First-principles data

adsorbate-free Cu(111), adsorbed product of the step W(CO)6 → W(CO)5* + CO*, coverage 1.14 per nm²; r2SCAN on r2SCAN+rVV10 geometries (remark: the product may have lower forms); work function with the adsorbate 5.29 eV
adsorbate-free Ir(111), intact adsorbed WCl5, coverage 0.98 per nm²; r2SCAN on r2SCAN+rVV10 geometries; work function with the adsorbate 5.82 eV
adsorbate-free Pt(111), reacted trisilylamine (split into H3NSi3 (on Pt) and 6 × H (on Pt)), coverage 0.94 per nm²; r2SCAN on r2SCAN+rVV10 geometries (remark: other products may be lower); work function with the adsorbate 4.81 eV